{"compound": "In-Zn-O in the amorphous phase (In:Zn at. ratio 1:3)", "system": "Zn atom (bonded to 4 O; 3.19 Å from the defect) at an O vacancy holding one H (charge -1; as H on metal; the missing O was bonded to 1 In and 3 Zn; nearest metals Zn at 1.9 Å, Zn at 2.1 Å, Zn at 2.1 Å, In at 2.2 Å and Zn at 3.1 Å)", "method": "r2SCAN", "remark": "not checked against measurements; a learned potential made the glass; it may ionize in a larger cell; metals trap two of the electrons, and in HSE06 such forms are almost never as stable as charge +1; without the cell's charged background, about 0.2 eV higher per unit of positive charge; with the core hole its sign may differ", "initial-state chemical shift of the Zn 1s binding energy from its mean in the defect-free film [eV]": 0.20, "defect-induced initial-state shift in the Zn 1s binding energy of the same atom [eV]": 0.35}
{"compound": "In-Zn-O in the amorphous phase (In:Zn at. ratio 5:1)", "system": "O atom (bonded to 4 In at 2.05 to 2.30 Å), pristine, quenched model 3", "method": "LAK on r²SCAN geometries", "remark": "such values missed their lab check; a learned potential made the glass", "NQCC C_Q for ¹⁷O [MHz]": 2.04}
{"compound": "Re cluster with 4 atoms on a free-standing MoS2 single layer containing V_S at one in 16 top S sites", "system": "energetically preferred flat adsorption geometry", "method": "r²SCAN+rVV10", "remark": "the flat form isn't level", "smallest Re-Re separation within the cluster [angstrom]": 2.27, "shortest distance to a surface S atom [angstrom]": 2.28, "Q_Bader of the cluster [e]": 1.09, "cluster net spin magnetic moment from Hirshfeld analysis [Bohr magnetons]": 0.2, "adhesion energy of the cluster to the support, without cluster relaxation energy (positive = attractive) [eV]": 7.69}
{"compound": "cubic indium sesquioxide", "system": "substitutional technetium impurity at the indium site, charge +3, spin 1/2, on the In site with 6 O at a mean 2.19 Å, about C2 symmetry, nucleus: In with 5 O at 2.08 to 2.20 Å, 3.48 Å from the atom with the most spin, mean of 2 alike", "method": "r²SCAN on HSE06 geometries", "remark": "the sign means little, as η is near 1", "NQCC of ¹¹⁵In [MHz]": 77.0}